* TiBiSc2O6 (space group R3, no. 146): PET-OMat-S (machine-learned potential) bulk modulus 131 GPa
* Ta2Ru2RhCo3 (space group C2/m, no. 12): MACE-MPA-0 (machine-learned potential) bulk modulus 254 GPa
* rock salt manganese telluride: DFT-PBE (remark: not the ground state) bulk modulus 45 GPa; vs observed: MnTe (P63/mmc): bulk modulus = 54 GPa
* Ag2Cl (space group P-3m1): DFT-PBE bulk modulus 53 GPa
* titanium disulfide (space group P-3m1, no. 164): PBE+D3(BJ) bulk modulus 48 GPa; vs observed: bulk modulus = 45.9 GPa
* InAl2As2Sb (space group P3m1, no. 156): DFT (LDA) bulk modulus 60 GPa
* MoAg (space group Cmmm): MACE-MPA-0 (machine-learned potential) bulk modulus 183 GPa
* RuFe6 (space group C2/m, no. 12): PET-OMat-S (machine-learned potential) bulk modulus 141 GPa
* SiGe (space group P-6m2, no. 187): RPBE bulk modulus 70 GPa
* GaAl3As3Sb (space group R3m, no. 160): DFT (r2SCAN) bulk modulus 68 GPa
* CsSnI2Br (space group Imma, no. 74), ordered C2/m structure: DFT-PBE bulk modulus 16 GPa
* GeSi2 (space group I-4m2, no. 119): MACE-MPA-0 (machine-learned potential) bulk modulus 78 GPa
* InGaAl2O6 (space group Cm, no. 8): MACE-MPA-0 (machine-learned potential) bulk modulus 150 GPa
* CsLiTaNbO6 (space group R3m): DFT-PBEsol bulk modulus 112 GPa
* Mg2SnGeO6 (space group R3, no. 146): rigid-ion Morse (force field) bulk modulus 203 GPa
* α-tungsten: RPBE bulk modulus 295 GPa; vs observed: bulk modulus = 311 GPa (293 K)
* SrNbO2S (space group P4/mmm, no. 123): DFT-PBE bulk modulus 126 GPa
* Cd3STe2 (space group I-4m2, no. 119): MACE-MPA-0 (machine-learned potential) bulk modulus 39 GPa
* YAlN2 (space group P4/mmm, no. 123): MACE-MPA-0 (machine-learned potential) bulk modulus 169 GPa
* hcp copper (space group P6_3/mmc, no. 194): DFT-PBE bulk modulus 138 GPa; vs observed: Cu (phase not stated): bulk modulus = 137 GPa (measurement temperature between 1 and 300 K)
* Ca2LaRuO6 (space group R-3, no. 148), with the lattice vectors of Ba2LaRuO6: MACE-MPA-0 (machine-learned potential) bulk modulus 56 GPa
* Ir2NiCoAl8 (space group C222): MACE-MPA-0 (machine-learned potential) bulk modulus 76 GPa
* Hf2Si2PCl (space group P4mm): PET-OMAD-S (machine-learned potential) bulk modulus 126 GPa
* Ba4ZrSnO8 (space group C2/m, no. 12): SevenNet-0 (machine-learned potential) bulk modulus 98 GPa
* In7P4As3 (space group R3m): GFN1-xTB (tight binding) bulk modulus 61 GPa
* Ba2ZrNbO6 (space group P4/mmm, no. 123): SevenNet-l3i5 (machine-learned potential) bulk modulus 150 GPa
* LiCuBi2S6 (space group R3, no. 146): MACE-MPA-0 (machine-learned potential) bulk modulus 57 GPa
* ZnIr (space group Pm-3m, no. 221): DFT-PBEsol bulk modulus 238 GPa
* InB2AlN4 (space group P-4m2, no. 115): DFT (r2SCAN) bulk modulus 248 GPa
* Sr3CoFe2O6 (space group P4/mmm, no. 123): PET-OMat-S (machine-learned potential) bulk modulus 92 GPa
* Tl2LaLuS4 (space group C2/m, no. 12): MACE-MPA-0 (machine-learned potential) bulk modulus 33 GPa
* Hg3ZnSSe3 (space group R3m, no. 160): Stillinger-Weber (force field) bulk modulus 59 GPa